First-principles data

hydroxylated α-cristobalite SiO2(101) (single silanols, 4.9 OH/nm²), band of the Si-O stretch of OH bonded to Si (mixed with the bend of OH bonded to Si; motion of the slab's own bonds; 5 modes per cell) at the reacting site before the step O-H* + Si(nPr)Cl3 → O-SiCl3* + C3H8, simulation cell of 1.6 nm²
functional: DFT-PBEsol
remark: such values missed their lab check in r2SCAN+rVV10
intensity-weighted average harmonic wavenumber: 905 1/cm

bare AlN(10-10), etch step SOCl2(g) → Cl (on 1 Al) + SOCl (on 1 Al and 1 N), with the surface's Al-N formed, and Al-N parted (SOCl2 breaking its S-Cl bond), 0.93 nm² cell
functional: HSE06-D3(BJ)//r2SCAN+rVV10
remark: not checked against measurements; a lower product lies off this path; crowded by its periodic images
ΔE (separated reactants → product): -5.20 eV